Calculations on Te moving from one O to the next past their shared Si⁴⁺ in model A of non-crystalline SiO2 (around site 1, with Si-O-Si angles of 119° and 138°) with HSE06 (CP2K, on a learned potential's structure) yield a formation energy referenced to the atom in crystalline Si of 1.40 eV.